First-principles data

Q: What does HSEsol give for W₂Mo₂SSe₇ (space group P3m1, No. 156)?
A: The calculated largest energy gap near the Fermi level is 1.018 eV and the calculated energy gap between occupied and unoccupied states is 1.018 eV.